First-principles data

DD-RSH-CAM run on cubic Ra2ScSbO6 (Fm-3m), Se_O center, 4.17% Se finished: calculated widest gap near the Fermi level = 4.929 eV, calculated gap between filled and empty levels = 4.929 eV
DFT (r2SCAN) run on MgPb4Se5 (C2/m), Li substituting for Pb (site 1 of 2), 1 in 12 finished: calculated widest gap near the Fermi level = 0.932 eV, calculated gap between filled and empty levels = 0.000 eV
HSE06+D3(BJ) run on NbCl2I2 (Immm), neutral I-on-Cl antisite, 40-atom cell finished: calculated widest gap near the Fermi level = 1.827 eV, calculated gap between filled and empty levels = 1.827 eV
B3LYP run on orthorhombic indium vanadate (InVO4) (Cmcm), Zn_V center, 1 in 6 (remark: doubtful) finished: calculated widest gap near the Fermi level = 1.596 eV